La2Ni2Ge (C2/c, no. 15); r2SCAN; compression modulus: 83 GPa
Bi4GeS7 (P-3m1, no. 164); r²SCAN+rVV10; compression modulus: 38 GPa
Fe3TiV2(PO4)6 (P1, no. 1); r²SCAN+U; compression modulus: 149 GPa
WFeB2 (Amm2, no. 38); r2SCAN; compression modulus: 283 GPa
C6H15NO8 (P21, no. 4); r²SCAN+rVV10; compression modulus: 24 GPa
Ti2Cu2GeSiAs2 (P-4m2, no. 115); r2SCAN; compression modulus: 127 GPa
Mg3BiSb (P-1, no. 2); r²SCAN+rVV10; compression modulus: 34 GPa
ScWC2 (R-3m); r2SCAN; compression modulus: 270 GPa
Fe2MnAl (P4mm, no. 99); r2SCAN; compression modulus: 117 GPa
Sc5Ni4Si6 (Immm, no. 71); r2SCAN; compression modulus: 133 GPa
SrCa6Ir (C2/c, no. 15); r2SCAN; compression modulus: 16 GPa
C6H6BrN5 (P21, no. 4); r²SCAN+rVV10; compression modulus: 17 GPa
Sr3La3ScSe8 (R-3m, no. 166); r²SCAN+rVV10; compression modulus: 53 GPa
WCr4 (I4/m, no. 87); r2SCAN; compression modulus: 141 GPa
Fe2(HPO3)F2 (Pnma, no. 62); r²SCAN+U; compression modulus: 77 GPa
Ba2Fe3F10 (P21/c, no. 14); r²SCAN+U; compression modulus: 67 GPa
La2CoCu (P21/m, no. 11); r2SCAN; compression modulus: 43 GPa
Ta2VSi2 (P4/mbm, no. 127); r2SCAN; compression modulus: 212 GPa
SrFe2OSe2 (Pmmn, no. 59); r2SCAN; compression modulus: 52 GPa
Ba8AgAu5 (I-4, no. 82); r2SCAN; compression modulus: 23 GPa
YBiO3 (C2/c, no. 15); r2SCAN; compression modulus: 69 GPa
Y8CuSe4S3 (R-3m); r2SCAN; compression modulus: 80 GPa
Ba2La2Bi2P (I4/mmm); r²SCAN+rVV10; compression modulus: 39 GPa
Ca3Mg2Ni13 (R-3m); r2SCAN; compression modulus: 121 GPa